Calculated properties

crystal  space group  case  experimental value  theory  result
CuSb3  R-3m  -  -  r2SCAN+rVV10  bulk modulus B 76 GPa
Mn4Al3  C2/m, monoclinic  -  -  r2SCAN  bulk modulus B 75 GPa
Zr10In3Bi3  P-62m, hexagonal  (10-12) face  -  r2SCAN+rVV10  surface energy σ 1.63 J m⁻²
Ba2HfS4  I4/mmm, tetragonal  -  -  r2SCAN  optical dielectric constant calculated with r2SCAN 6.06
Mg2Ti3O8  P6_3mc, hexagonal  gap: HSE06, wavelength: 589, thickness: 500  -  r2SCAN with independent particles and HSE06's gap, at long wavelengths  n(0) (IPA) 2.10; zero-frequency birefringence at the independent-particle level 0.229
Zn4Si2O7(OH)2·H2O  Imm2  -  -  r2SCAN with the gap of HSE06, with independent particles  maximum refractive index over all polarization directions at a wavelength of 1550 nm 1.60
BaSrPtZn  R3m, rhombohedral  -  -  Eliashberg theory (on r2SCAN's linear response, with PBEsol's spin-orbit correction)  electronic heat capacity coefficient calculated with r2SCAN, after any correction for spin-orbit interaction 6.09 mJ/(mol K²); Tc (anisotropic Eliashberg, r2SCAN, any SOC correction included) 0.0 K; r2SCAN e-ph coupling parameter λ (incl. SOC correction, if any) 0.22; r2SCAN-based isotropic Migdal–Eliashberg critical temperature corrected for spin-orbit interaction where applicable 0.0 K; λ × mean-squared phonon energy 23.2 meV²; α²F-weighted log-average phonon energy from r2SCAN, including any correction for SOC 7.8 meV
trirutile Cr2WO6  -  -  density = 6680 kg/m³  r2SCANh  computed Eg (direct) 2.66 eV; ρ_calc 6.88 g cm⁻³; formation energy ΔEcp relative to the most competing phases -16 meV per atom